Calculated properties

PBEsol gives the Pd-Au-Zn compound PdAuZn (No. 107) an average DOS within approximately ±0.2 eV of the Fermi level of 0.287 states/eV per atom and a mean Fermi speed of 9.094 10⁵ m/s.

PET-OMAD-S (machine-learned potential) predicts that niobium vanadium carbide (NbV₃C₄) (No. 221) has a G_Hill of 172.2 GPa, a Young's modulus (Voigt–Reuss–Hill average) of 433.2 GPa, a single-crystal elastic constant C11 of 596.1 GPa, a single-crystal elastic constant C12 of 149.2 GPa, a single-crystal elastic constant C44 of 144.5 GPa and a ν_H of 0.258.

LDA gives KCaIrH6 (F-43m) a volume per atom of 11 A^3/atom.

HSE06 gives cubic BaFeO₃ (+1.2% biaxial strain in the (111) plane) (remark: without LO-TO splitting) a highest-frequency Γ mode without LO–TO splitting of 440 cm^-1.

HSE06 predicts that gold rhodium sulfide (AuRhS₂) (No. 166) has a mass per unit volume of 8.001 g/cm3, an average nearest-neighbour interatomic distance of 2.313 angstrom, a lattice constant a of 3.549 angstrom, a unit cell dimension c of 20.78 angstrom and a mean bond length between the Au site and its 2 nearest neighbours of 2.299 angstrom.

r2SCAN predicts that beryllium zinc selenide (BeZn₄Se₅) (No. 119) has a lowest zone-center optical phonon frequency (negative if imaginary) of 56.59 cm^-1, a directionally averaged lattice thermal conductivity κ_L at 300 K of 13.29 W m-1 K-1, an in-plane (⊥ c) lattice thermal conductivity at 300 K of 14.92 W m-1 K-1 and a mean phonon thermal conductivity κ_ph at 300 K, excluding phonon-isotope scattering of 13.98 W m-1 K-1.

HSE06 gives Bi₂InSe₄Cl (No. 12) a calculated band gap of 1.6 eV.

LDA gives LiNbO3-type MgTiO3 (R3c) (+2% uniaxial strain along [11-20], other dimensions held) a strain energy per atom of 4.163 meV/atom and a uniaxial normal stress (compression negative) of 6.605 GPa.

SevenNet-0 (machine-learned potential) gives Hg₂MgSe₂Te (No. 71) (remark: without LO-TO splitting) a highest-frequency Γ mode without LO–TO splitting of 180 cm^-1.

BEEF-vdW predicts that tin telluride (SnTe₂) (No. 164) has an average DOS within approximately ±0.2 eV of the Fermi level of 0.632 states/eV per atom and a mean Fermi speed of 8.082 10⁵ m/s.

HISS gives lithium samarium sulfide (LiSmS₂) (No. 166) (+3.38% shear strain between [0001] and [11-20]) a maximum local spin moment of 4.998 μB.

RPA@r²SCAN predicts that the Pd-Cu-Sn compound PdCu₂Sn₂ (No. 187) has a formation energy from the elements of -0.2 eV per atom.

PET-OMat-S (machine-learned potential) predicts that platinum boride (PtB) (No. 194) has a formation energy from the elements of 0.0 eV per atom.

PBEsol gives MgCd2S3 (P-3m1) (+1.5% biaxial strain in the (0001) plane) a strain energy per atom of 3.719 meV/atom and a direction-averaged in-plane stress σ_ip (positive for tension) of 2.061 GPa.

r2SCAN predicts that calcium lutetium nickel arsenide (CaLuNi₂As₂) (No. 164) has a formation energy from the elements of -1.0 eV per atom.

HSEsol gives Ge₅S₄Te (No. 12) (remark: doubtful: the gap is so narrow that the bands may be inverted) a harmonic mean of the directional hole effective masses of 0.039 m0.

PBEsol predicts that radium palladium chloride (RaPdCl₆) (No. 166) has a harmonic mean of the directional hole effective masses of 1.508 m0, a G_Hill of 10.43 GPa, a Young's modulus (Voigt–Reuss–Hill average) of 27.38 GPa, a single-crystal elastic constant C11 of 29.71 GPa and a single-crystal elastic constant C12 of 16.14 GPa.

vdW-DF-cx predicts that GeSe₂ (No. 186) has a lowest zone-center optical phonon frequency (negative if imaginary) of 28.83 cm^-1.

TASK predicts that Sc₄SiO₈ (No. 12) has a calculated min. direct gap of 4.880 eV.

LDA gives SrPd₂SiAs (No. 107) a volume per atom of 18 A^3/atom.

PBEsol predicts that the Ba-Pt-Au compound Ba₂PtAu (No. 38) (at 1.5 GPa) has a volume per atom of 29 A^3/atom.

r2SCAN gives NaTbO2 (I41/amd) (-0.5% biaxial strain in the (001) plane) (remark: without LO-TO splitting) a highest-frequency Γ mode without LO–TO splitting of 408 cm^-1.

PET-OMat-S+D3(BJ) (machine-learned potential) gives magnesium cadmium mercury telluride (MgCd₂Hg₂Te₅) (No. 160) (-1% biaxial strain in the (0001) plane) a volume per atom of 34 A^3/atom.

LDA predicts that WMoGe4 (Cmmm) has a volume per atom of 15 A^3/atom.